| Formula | Space group | Theory | Result |
|---|---|---|---|
| orthorhombic NH₄MnF₃ | - | DFT-HSE06 | theoretical smallest valence-to-conduction band separation at the same k-point 5.46 eV |
| LiMoSb₂O₈ | Cmmm | DFT-HSE06 | theoretical smallest valence-to-conduction band separation at the same k-point 1.09 eV |
| LiTlPaTe₃ | P2₁/m | DFT-HSE06 | theoretical smallest valence-to-conduction band separation at the same k-point 2.13 eV |
| Lu6SeO12 | R-3 | DFT-HSE06 | theoretical smallest valence-to-conduction band separation at the same k-point 3.73 eV; theoretical band gap in the presence of spin-orbit coupling 3.62 eV; theoretical direct band gap with SOC 3.70 eV |
| CsYMnCl₆ | P312 | DFT-HSE06 | theoretical smallest valence-to-conduction band separation at the same k-point 5.50 eV |
| Li₃Tl₃ZnBr₈ | R-3m | DFT-HSE06 | theoretical smallest valence-to-conduction band separation at the same k-point 3.39 eV; theoretical band gap in the presence of spin-orbit coupling 2.45 eV; theoretical direct band gap with SOC 3.19 eV |
| AlV2Se4 | Fd-3m | DFT-HSE06 | theoretical smallest valence-to-conduction band separation at the same k-point 1.29 eV |
| NaTl₂InBr₆ | R-3 | DFT-HSE06 | theoretical smallest valence-to-conduction band separation at the same k-point 3.58 eV; theoretical band gap in the presence of spin-orbit coupling 3.28 eV; theoretical direct band gap with SOC 3.51 eV |
| Na₄AgF₅ | Immm | DFT-HSE06 | theoretical smallest valence-to-conduction band separation at the same k-point 4.57 eV; theoretical band gap in the presence of spin-orbit coupling 3.64 eV |
| C₈H₂₄AsGaSi₂ | P-1 | DFT-HSE06 | theoretical smallest valence-to-conduction band separation at the same k-point 5.06 eV; theoretical band gap in the presence of spin-orbit coupling 5.05 eV |
| NaAgPuCl₅ | C2/c | r2SCAN+U | theoretical smallest valence-to-conduction band separation at the same k-point 1.88 eV; theoretical band gap in the presence of spin-orbit coupling 1.73 eV |
| NaAg₂UCl₈ | P-1 | DFT-HSE06 | theoretical smallest valence-to-conduction band separation at the same k-point 1.91 eV |
| BaSr₂CuF₈ | P-1 | DFT-HSE06 | theoretical smallest valence-to-conduction band separation at the same k-point 5.69 eV |
| LiPb2BiO4 | Pmmn | r2SCAN+rVV10 | theoretical smallest valence-to-conduction band separation at the same k-point 2.12 eV; theoretical band gap in the presence of spin-orbit coupling 2.05 eV |
| CaLa2PtO6 | P21/c | GW (G₀W₀@r2SCAN) | theoretical smallest valence-to-conduction band separation at the same k-point 4.43 eV; QP weight at the VBM 0.77; quasiparticle residue at the bottom of the conduction band 0.79; theoretical band gap in the presence of spin-orbit coupling 4.32 eV; theoretical direct band gap with SOC 4.32 eV |
| Rb₂ZnSbH | P2₁/m | DFT-HSE06 | theoretical smallest valence-to-conduction band separation at the same k-point 2.26 eV; theoretical band gap in the presence of spin-orbit coupling 2.22 eV; theoretical direct band gap with SOC 2.22 eV |
| RbLiSi₂O₅ | P2₁ | DFT-r2SCAN | theoretical smallest valence-to-conduction band separation at the same k-point 5.60 eV |
| BaSr(SeO₄)₂ | R-3 | DFT-HSE06 | theoretical smallest valence-to-conduction band separation at the same k-point 6.06 eV; theoretical band gap in the presence of spin-orbit coupling 6.05 eV |
| RbNa₂LaCl₆ | R3 | r2SCAN+rVV10 | theoretical smallest valence-to-conduction band separation at the same k-point 5.07 eV |
| K₃Na₂PuO₆ | C2/m | DFT-HSE06 | theoretical smallest valence-to-conduction band separation at the same k-point 3.56 eV |
| Ba2Zr6PCl17 | I4/m | DFT-HSE06 | theoretical smallest valence-to-conduction band separation at the same k-point 0.88 eV |
| Rb2PdVS4 | Fddd | DFT-HSE06 | theoretical smallest valence-to-conduction band separation at the same k-point 0.84 eV |
| Rb5CuSb2 | R-3m | DFT-HSE06 | theoretical smallest valence-to-conduction band separation at the same k-point 1.60 eV; theoretical band gap in the presence of spin-orbit coupling 1.31 eV; theoretical direct band gap with SOC 1.44 eV |
| Li₂TiGeO₅ | P4/nmm | DFT-HSE06 | theoretical smallest valence-to-conduction band separation at the same k-point 5.84 eV; theoretical band gap in the presence of spin-orbit coupling 5.55 eV |